When NiNa$_{2}$As$_{2}$ (space group Cmcm) is calculated with HSE, the theoretical direct gap E$_{g}$^dir is 1.75 eV.
Measurements on MnBaF4 (Cmc21) find a density of 4.59 g/cm³. We ran r2SCAN+rVV10 on MnBaF$_{4}$ (space group Cmc2$_{1}$) and found that its volumetric mass density is 4.79 g/cc, its energy above the convex hull of competing phases is -1 meV atom⁻¹ and its cohesive energy E$_{c}$ is 5.12 eV/atom.